DFT results

Task: estimate the HSE06 result for Fe1 Mn1 Ni6 (No. 123).
Answer: ΔEf -0.27 eV/atom

Q: What does r2SCAN+D3(BJ)+SOC give for B substituting for C (site 1 of 2) in Hf4C3O (Cmmm) (1 in 12) (remark: doubtful: it includes the strain energy of another functional's geometry)?
A: The substitutional energy is 1.10 eV.

Task: estimate the HSE06 result for the point defect Pt_Cu in stannite Cu₂CdGeTe₄ (1 in 8).
Answer: computed widest band gap in the vicinity of the Fermi level 0.224 eV and computed HOMO-LUMO energy gap ΔEHL 0.000 eV

Q: What does LDA give for the point defect P_Te in ordered Hg₀.₂₅Zn₀.₇₅S₀.₇₅Te₀.₂₅ (No. 156) (1 in 4) (remark: doubtful: the moment doesn't fit the electron count, so bands are partly filled on this k-mesh)?
A: The total spin magnetic moment of the cell is 0.545 Bohr magnetons and the max. atomic spin moment ms is 0.054 Bohr magnetons.

Task: estimate the r2SCAN+D3(BJ) result for a N2 W1(101̄1) slab (No. 181) (15.8 Å film).
Answer: ionization energy 5.46 eV

Q: What does AM05 give for the neutral point defect Pdᵢ in Li2 O6 Pd1 Te1 (No. 146) (40-atom cell, from the pure elements) (remark: doubtful: it includes the strain energy of another functional's geometry)?
A: The defect formation enthalpy ΔHf is 3.47 eV.

Q: What does HSE06 give for Si3 Y5 (No. 69)?
A: The mean density of states in a window of roughly ±0.4 eV centred on EF is 0.814 states/eV per atom.

Task: estimate the PBEsol result for ordered Cs₀.₅Rb₀.₅Se₃ (No. 1) (remark: doubtful: it relaxed to a cell whose proportions differ from the given one's by over 8%).
Answer: volume 32.4 Å³/atom

Task: estimate the r2SCAN result for a film with its surfaces parallel to the (001) planes of Ga4 Ir2 Sc3 (about 14 Å thick (on the ordered crystal's own axes), with Al for the outermost Ga).
Answer: electron work function 4.30 eV

Task: estimate the PET-MAD-S 1.6 (machine-learned potential) result for an Au1 Cl1 Cs1 F2(100) slab (No. 12) (9.4 Å film).
Answer: surface formation energy 0.21 J m⁻²

Q: What does PBEsol+SOC give for Co1 Fe5 (No. 10)?
A: The mean density of states in a window of roughly ±0.4 eV centred on EF is 0.794 states/eV per atom, the max. atomic spin moment ms is 2.585 Bohr magnetons and the maximum absolute m_orb over all atomic sites is 0.076 Bohr magnetons.

Task: estimate the r2SCAN+rVV10 result for the neutral point defect v_V (site 2 of 3) in Se1 Te7 V3 W1 (No. 160) (36-atom cell, from the pure elements) (remark: doubtful: the cells may differ in a second way, such as a distortion that only some of them made, so their differences needn't come from the stated change).
Answer: defect formation enthalpy ΔHf 2.56 eV

Task: estimate the HSE06 result for Ag substituting for Zr in ZrO2 (P42/nmc) (6.25% Ag).
Answer: computed widest band gap in the vicinity of the Fermi level 3.416 eV, computed HOMO-LUMO energy gap ΔEHL 1.496 eV, total spin magnetic moment of the cell 1 Bohr magnetons and max. atomic spin moment ms 0.273 Bohr magnetons
When undoped ZrO2 (tetragonal, P42/nmc) is measured, the band gap is 5.8 eV.

Task: estimate the r2SCAN result for the point defect Sn_Al (next to 3 N) in ordered Ga₁.₅Al₁.₅N₂As (No. 156) (1 in 9).
Answer: mean density of states in a window of roughly ±0.4 eV centred on EF 0.082 states/eV per atom

Task: estimate the HSE06 result for the point defect Ga_Sc (site 1 of 2) in O6 Sc1 Y3 (No. 148) (1 in 4).
Answer: substitutional energy 4.54 eV

Q: What does r2SCAN give for a two-dimensional crystal of CoC₄N₂H₄Cl₂ (No. 65) (3 layers) (remark: doubtful: the cells may be in different spin or electronic states, so their differences needn't come from the stated change)?
A: The ionization energy is 5.29 eV.